Q: What does HSE06 give for TiPt2Zn2 (C2/m)?
A: The N(E) within ~0.2 eV of E$_{F}$ is 0.345 states/eV per atom.

Q: What does HSE06 give for trigonal Cd$_{5}$HgSeTe$_{5}$ (P3m1, no. 156)?
A: The calculated maximum gap around the Fermi energy is 0.892 eV and the calculated energy gap between occupied and unoccupied states is 0.892 eV.

Q: What does r2SCAN give for a neutral missing C atom ($\mathrm{Va_{C}}$) in hexagonal Ti$_{2}$VC (P6$_{3}$/mmc, no. 194) (calculated in a cell of 32 atoms) (remark: doubtful: the cells may differ in a second way, such as a distortion that only some of them made, so their differences needn't come from the stated change)?
A: The N(E) within ~0.4 eV of E$_{F}$ is 0.949 states/eV per atom.

Q: What does PBEsol give for a monoclinic Ag$_{2}$CdGeSe$_{3}$Te(0 1 0) slab (Cm, no. 8) (8.4 Å thick film)?
A: The CBM depth below vacuum is 4.52 eV.

Q: What does r2SCAN give for a neutral missing Mo atom ($\mathrm{Va_{Mo}}$) in tetragonal NbV$_{2}$Mo (P4/mmm, no. 123) (calculated in a cell of 32 atoms)?
A: The N(E) within ~0.4 eV of E$_{F}$ is 1.235 states/eV per atom.

Q: What does HSE06 give for Ti at the Fe position (TiFe) in monoclinic KFeSe$_{2}$ (C2/c, no. 15) (1/8 substitution)?
A: The calculated maximum gap around the Fermi energy is 1.131 eV, the calculated energy gap between occupied and unoccupied states is 0.696 eV, the net spin magnetic moment per cell is 4 Bohr magnetons and the highest spin magnetic moment among all atomic sites is 3.627 Bohr magnetons.

Q: What does HISS give for the (110) surface of SrAuAg (Pnma) (6.0 Å film)?
A: The calculated bandgap energy is 0.00 eV.

Task: estimate the PBEsol result for a neutral Ca vacancy in a sheet of CaPS3 (40-atom cell, from the pure elements).
Answer: E$_{f}$ 6.87 eV

Q: What does PBEsol give for a tetragonal Ta$_{4}$Mn(1 1 0) slab (I4/m, no. 87) (10.2 Å thick film)?
A: The E$_{surf}$ is 2.92 J/m2.

Q: What does LDA give for Zr at the Sc position (ZrSc) in tetragonal ScNi$_{4}$As$_{2}$ (P4$_{2}$/mnm, no. 136) (1/4 substitution)?
A: The N(E) within ~0.4 eV of E$_{F}$ is 0.732 states/eV per atom.

Q: What does HSE06 give for the (010) surface of Hf2PtGe2 (C2/m) (6.1 Å film) (remark: doubtful: it includes the strain energy of another functional's geometry)?
A: The E$_{surf}$ is 1.98 J/m2.

Q: What does HSEsol give for a tetragonal Sc$_{2}$PdCu$_{2}$(1 0 1) slab (P4/mbm, no. 127) (12.3 Å thick film)?
A: The N(E) within ~0.2 eV of E$_{F}$ is 0.566 states/eV per atom.

Task: estimate the HSE12 result for monoclinic CsThS$_{2}$F (P2$_{1}$/m, no. 11).
Answer: calculated direct gap E$_{g}$,dir 4.253 eV

Q: What does r2SCAN+D3(BJ) give for an orthorhombic ordered Mg$_{0.4}$Zn$_{0.6}$S$_{0.2}$Se$_{0.8}$(0 1 0) slab (Imm2, no. 44) (8.1 Å thick film)?
A: The E$_{vac}$ − E$_{VBM}$ is 6.17 eV.

Task: estimate the TASK result for a monoclinic MgGa$_{5}$(1 0 0) slab (C2/m, no. 12) (9.1 Å thick film) (remark: doubtful).
Answer: N(E) within ~0.2 eV of E$_{F}$ 0.255 states/eV per atom

Task: estimate the HSE06 result for In at the Pd position (InPd) in cubic Co$_{3}$PdN (Pm$\bar{3}$m, no. 221) (1/8 substitution).
Answer: substitution energy E$_{sub}$ 0.83 eV

Task: estimate the PBEsol result for a monoclinic LaBiO$_{4}$(0 0 1) slab (C2/c, no. 15) (8.3 Å thick film).
Answer: E$_{surf}$ 0.96 J/m2

Task: estimate the r2SCAN+D4 result for the (001) surface of K4InBr5 (I4/m) (6.5 Å film).
Answer: E$_{surf}$ 0.15 J/m2

Task: estimate the PBEsol result for a neutral Fe vacancy in FePt3 (P63/mmc) (24-atom cell, Pt-rich).
Answer: E$_{f}$ 0.91 eV

Q: What does PBEsol give for tetragonal WMo$_{2}$Al (P4$_{2}$/mmc, no. 131)?
A: The single-crystal elastic constant C33 is 498.9 GPa, the single-crystal elastic constant C44 is 113.9 GPa, the VRH Poisson's ratio is 0.268, the v$_{L}$ (polycrystal) is 6.224 km/s, the transverse acoustic velocity v$_{T}$ in polycrystalline form is 3.507 km/s and the Debye characteristic temperature from elastic data is 471.1 K.

Task: estimate the r2SCAN result for tetragonal CaIrNiP$_{2}$ (I$\bar{4}$m2, no. 119).
Answer: N(E) within ~0.4 eV of E$_{F}$ 0.581 states/eV per atom

Q: What does HSE06 give for neutral Cu at an interstitial site ($\mathrm{Cu_{i}}$) in monoclinic MgHgZn$_{4}$Te$_{6}$ (Cm, no. 8) (calculated in a cell of 36 atoms)?
A: The calculated maximum gap around the Fermi energy is 1.452 eV and the calculated energy gap between occupied and unoccupied states is 0.000 eV.

Task: estimate the PBEsol result for Mg8Pt4Pd2ZnIn (P2/m).
Answer: mass per unit volume 8.774 g/cm3, average nearest-neighbour interatomic distance 2.702 Å, unit-cell parameter a 7.801 Å, b-axis length 4.494 Å, lattice parameter c 7.839 Å and lattice angle β of the conventional cell 109.6 degrees

Task: estimate the r2SCAN+D3(BJ)-ATM result for an orthorhombic RbSr$_{2}$TaO$_{5}$(0 1 0) slab (Immm, no. 71) (9.4 Å thick film).
Answer: E$_{vac}$ − E$_{VBM}$ 4.99 eV